tetragonal FeCoIr intermetallic (I4mm) / r2SCAN / volume 12.6 Å³ per atom
Ti4TaAl3 (P4/mmm) / r2SCAN / field gradient Vzz (Ti) -2.97 ×10²¹ V/m² / field gradient's asymmetry (Ti) 0.79 / quadrupole coupling size (Ti) 17.7 MHz / highest NQR line (Ti) 3.55 MHz / field gradient Vzz (Ta) -9.68 ×10²¹ V/m² / field gradient's asymmetry (Ta) 0.00
rhombohedral CsZr2(AsO4)3 (R-3c) / r2SCAN shifted to the HSE06 gap / refractive index at long wavelengths 1.72 / electronic permittivity 2.96 / refractive index at 589 nm 1.74 / birefringence at long wavelengths 0.036 / birefringence at 589 nm 0.037 / Abbe number 46
monoclinic Ag4SF4 (C2/m) / r2SCAN / interband ε2 (3 eV) 2.0 / interband ε2 (5 eV) 2.1
monoclinic cerium silver chloride (CeAgCl5) (C2/c) / r2SCAN+rVV10 shifted to the HSE06 gap / refractive index at 589 nm (at 51° from a) 2.15 / refractive index at 589 nm (at 33° from c) 2.45 / refractive index at 589 nm (along b) 2.56
tetragonal calcium copper gallium germanide (Ca2Cu3GaGe4) (P-4m2) / r2SCAN / mean Bader basin volume (Ca) 13.6 Å³ / mean Bader basin volume (Cu) 15.8 Å³ / mean Bader basin volume (Ga) 16.7 Å³ / mean Bader basin volume (Ge) 21.3 Å³
tetragonal calcium gold zinc silicide (Ca2Au3ZnSi4) (P-4m2) / r2SCAN / wavelength (dip in reflectance) 690 nm / reflectance (dip in reflectance) 41 %
monoclinic Y2TiIr2 intermetallic (C2/c) / r2SCAN / reflectance (450 nm) 49 % / reflectance (550 nm) 47 % / reflectance (633 nm) 49 % / reflectance (650 nm) 49 %